Crystal  Space group  System  Functional  Average volume per atom [Å³/atom]
cubic MgZnC (magnesium zinc carbide)  #215  -  GGA-PBEsol  12.0
rhombohedral intermetallic Nb2V3Fe  #166  (0001)-plane biaxial strain: +1.6%  SevenNet-0 (machine-learned potential)  14.7
tetragonal Ba4CaO5 (barium calcium oxide)  #87  -  MACE-MPA-0 (machine-learned potential)  20.3
hexagonal Sn4C2TeSe  #187  P = 9 GPa  PET-OMAD-S (machine-learned potential)  18.1
tetragonal intermetallic Ag6HgGa  #123  -  GGA-PBEsol  17.0
monoclinic intermetallic Ti2NbAl9  #12  (001)-plane biaxial strain: +3%  r²SCAN  16.3
hexagonal ZrPdGe (zirconium palladium germanide)  #186  -  r²SCAN+SOC  17.8
monoclinic intermetallic CrRu2  #12  -  GGA-PBEsol  12.7